r²SCAN gives NaCuCl2 [Pnma] a shortest Cu–Cl distance of 2.12 Å and a shortest Na–Cl distance of 2.78 Å.

r²SCAN+rVV10 predicts that CsYGeI6 [P312] has a shortest Ge–I distance of 2.99 Å, a shortest Y–I distance of 3.02 Å and a shortest Cs–I distance of 3.76 Å.